DFT results

| Compound | Space group | System | Functional | Remark | E_form [eV] |
|---|---|---|---|---|---|
| CaAg3Ga2 | P6/mmm | neutral N_i defect, 36-atom cell, μ_i = μ_i(pure element) | r2SCAN+SOC | doubtful: it includes the strain energy of another functional's geometry | 0.25 |
| Ti8Ta2C5 | P-1 | neutral V_Ti defect (site 2 of 4), 30-atom cell, μ_i = μ_i(pure element) | vdW-DF2 | doubtful: it includes the strain energy of another functional's geometry | 3.43 |